First-principles data

YTaN2O (space group Pmc21), (010) surface, 6.1 Å film
functional: hybrid DFT (HSE06)
surface energy per unit area: 0.71 J/m²

FePt4 (space group R-3m), (10-11) surface, 7.1 Å film
functional: DFT (PBEsol)
surface energy per unit area: 2.25 J/m²

Hf₃MgN(110) (space group Cmcm, orthorhombic), 9.4 Å film
functional: BEEF-vdW
remark: doubtful: it includes the strain energy of another functional's geometry
surface energy per unit area: 2.14 J/m²

CuAg₄(001) (space group Cmcm, orthorhombic), 6.0 Å film
functional: SOGGA
remark: doubtful: it includes the strain energy of another functional's geometry
surface energy per unit area: 1.27 J/m²

IrMo(110) (space group P4/mmm, tetragonal), 9.7 Å film
functional: r2SCAN-L
remark: doubtful: it includes the strain energy of another functional's geometry
surface energy per unit area: 3.11 J/m²

Cu₂Au(110) (space group I4/mmm, tetragonal), 6.5 Å film
functional: r2SCAN+SOC
remark: doubtful: it includes the strain energy of another functional's geometry
surface energy per unit area: 1.24 J/m²

Fe3Al4 (space group I4/mmm), (100) surface, 4.5 Å film
functional: DFT (PBEsol)
surface energy per unit area: 2.43 J/m²

Sn₄Sr(110) (space group Cmcm, orthorhombic), 4.6 Å film
functional: DFT (PBEsol)
surface energy per unit area: 0.55 J/m²

InRh₂Ba(10-10) (space group P6₃/mmc, hexagonal), 4.0 Å film
functional: PET-OMat-S (machine-learned potential)
surface energy per unit area: 1.07 J/m²

ZnHgMg₂S₄(11-20) (space group P3m1, trigonal), 6.0 Å film
functional: PBEsol+D3(BJ)
remark: doubtful: it includes the strain energy of another functional's geometry
surface energy per unit area: 0.76 J/m²

Cs2TlRuF6 (space group Fm-3m), (110) surface, 6.5 Å film
functional: PET-OMat-S (machine-learned potential)
surface energy per unit area: 0.16 J/m²

PdYGe₂(110) (space group P2₁/m, monoclinic), 8.6 Å film
functional: optPBE-vdW
remark: doubtful: it includes the strain energy of another functional's geometry
surface energy per unit area: 0.94 J/m²

Hf₃CSb(100) (space group Cmcm, orthorhombic), 7.0 Å film
functional: DFT (r2SCAN)
surface energy per unit area: 2.14 J/m²

FeB(100) (space group Cmcm, orthorhombic), 8.5 Å film
functional: hybrid DFT (HSE06)
remark: doubtful: it includes the strain energy of another functional's geometry
surface energy per unit area: 2.78 J/m²

InAg₂(010) (space group Pnma, orthorhombic), 4.2 Å film
functional: r2SCAN+SOC
remark: doubtful: it includes the strain energy of another functional's geometry
surface energy per unit area: 0.75 J/m²

HfCu₂S₂Se(001) (space group C2/m, monoclinic), 13.3 Å film
functional: MACE-MPA-0 (machine-learned potential)
surface energy per unit area: 0.35 J/m²